{"compound": "Al3NTe3", "space_group": "P-3m1", "method": "r2SCAN+rVV10", "ρ_calc [g/cc]": 4.53, "formation energy with respect to competing phases [meV atom⁻¹]": 313, "cohesive energy E_c [eV atom⁻¹]": 3.90}
{"compound": "Zr6NS8O33F9", "space_group": "P1", "method": "r2SCAN", "volume [A^3/atom]": 22.0}
{"compound": "Ti4MoNi3", "space_group": "Im-3m", "method": "r2SCAN", "volume [A^3/atom]": 13.9}
{"compound": "Ba2Al2Se5", "space_group": "Pbca", "method": "r2SCAN", "volume [A^3/atom]": 31.3}
{"compound": "Sc2RhIr11Sn2B2", "space_group": "Cm", "method": "r2SCAN", "modulus of rigidity (G) [GPa]": 129, "modulus of elasticity in tension [GPa]": 334}
{"compound": "Li2Mg9Ni4HfO16", "space_group": "I4/mmm", "method": "r2SCAN", "modulus of rigidity (G) [GPa]": 112.5, "modulus of elasticity in tension [GPa]": 275}
{"compound": "Ti4NbAl", "space_group": "P3m1", "method": "r2SCAN", "net magnetization [μ_B/atom]": 0.00}
{"compound": "KNi2O4", "space_group": "P21/m", "method": "r2SCAN+U", "bulk modulus B [GPa]": 88}
{"compound": "AsSe2", "space_group": "C2", "method": "HSE06", "calculated lowest direct bandgap [eV]": 1.89}
{"compound": "TaNb3Mn8Sn4", "space_group": "Pm-3m", "method": "PBEsol", "modulus of rigidity (G) [GPa]": 106, "modulus of elasticity in tension [GPa]": 273}
{"compound": "InIrO", "space_group": "P21/c", "method": "r2SCAN", "ρ_calc [g/cc]": 12.39, "formation energy with respect to competing phases [meV atom⁻¹]": 95, "cohesive energy E_c [eV atom⁻¹]": 5.10, "density of states at the Fermi level [per eV per atom]": 0.29}
{"compound": "Al2Ge2O7", "space_group": "P-1", "system": "(011) facet", "method": "r2SCAN", "surface formation energy [J/m²]": 1.24}
{"compound": "Ra3SrV2W2O12", "space_group": "R-3", "method": "r2SCANh", "volume [A^3/atom]": 14.0}
{"compound": "CaAgSF", "space_group": "P4/nmm", "method": "r2SCAN", "volume [A^3/atom]": 17.1}
{"compound": "Cu2Mo2O5", "space_group": "Pmma", "method": "r2SCAN", "ρ_calc [g/cc]": 5.82, "formation energy with respect to competing phases [meV atom⁻¹]": 85, "cohesive energy E_c [eV atom⁻¹]": 5.25, "density of states at the Fermi level [per eV per atom]": 0.32}
{"compound": "NiCoScF7", "space_group": "Cc", "method": "r2SCAN+U", "ρ_calc [g/cc]": 4.07, "formation energy with respect to competing phases [meV atom⁻¹]": 36}
{"compound": "Bi2SbSe5", "space_group": "C2/m", "method": "r2SCAN", "net magnetization [μ_B/atom]": 0.00}
{"compound": "Mn3Si", "space_group": "Pm-3n", "system": "(211) surface", "method": "r2SCAN", "surface formation energy [J/m²]": 1.32}
{"compound": "Ti3ZnN", "space_group": "Cmcm", "method": "r2SCAN", "modulus of rigidity (G) [GPa]": 106, "modulus of elasticity in tension [GPa]": 262}
{"compound": "TlFeO(CO3)", "space_group": "Pnma", "method": "r2SCAN+U", "ρ_calc [g/cc]": 6.07, "formation energy with respect to competing phases [meV atom⁻¹]": 31}
{"compound": "NaAl(CO3)2·10H2O", "space_group": "P-1", "method": "r2SCAN+rVV10", "ρ_calc [g/cc]": 1.85, "cohesive energy E_c [eV atom⁻¹]": 4.13}
{"compound": "Co6Pt2C", "space_group": "Fm-3m", "method": "r2SCAN", "ρ_calc [g/cc]": 12.45, "formation energy with respect to competing phases [meV atom⁻¹]": 165, "cohesive energy E_c [eV atom⁻¹]": 5.20, "density of states at the Fermi level [per eV per atom]": 0.73}
{"compound": "Mn3SiO8", "space_group": "P-3m1", "method": "r2SCAN", "maximum atomic magnetic moment μ_max [μB]": 2.39, "volume magnetization μ_0M [T]": 0.00, "energy advantage of parallel spin alignment over the best alternative arrangement [meV per magnetic atom]": -14}
{"compound": "BeCN2", "space_group": "Pnma", "system": "(010) facet", "method": "r2SCAN", "ionisation energy [eV]": 5.67}
{"compound": "Mn7Sn", "space_group": "Amm2", "method": "r2SCAN", "bulk modulus B [GPa]": 75}
{"compound": "LaMnAlO4", "space_group": "P3", "method": "r2SCAN+U", "net magnetization [μ_B/atom]": 0.14}
{"compound": "Al3NbO6", "space_group": "P1", "method": "r2SCAN", "volume [A^3/atom]": 9.9}
{"compound": "MgOs2O6", "space_group": "P42/mnm", "system": "transition: Néel", "method": "r2SCAN linear response", "mean-field Néel temperature T_N from linear-response theory [K]": 1104, "θ_CW (linear response) [K]": -1153, "spin-wave bandwidth (linear response) [meV]": 304, "spin-wave velocity (linear response) [km s⁻¹]": 109.8}
{"compound": "MnFeSiO4", "space_group": "Pnma", "method": "r2SCAN", "maximum atomic magnetic moment μ_max [μB]": 4.20, "volume magnetization μ_0M [T]": 0.00, "energy advantage of parallel spin alignment over the best alternative arrangement [meV per magnetic atom]": -39}
{"compound": "Ba5LaRu2Nb8O30", "space_group": "P4/m", "method": "r2SCAN", "formation energy from the elements [eV atom⁻¹]": -2.92}
{"compound": "MgZnBi", "space_group": "P-3m1", "method": "r2SCAN+rVV10", "formation energy from the elements [eV atom⁻¹]": -0.01}
{"compound": "Cu2ZnCr8TiS16", "space_group": "P-4m2", "method": "HSE06", "calculated band gap E_g [eV]": 0.81}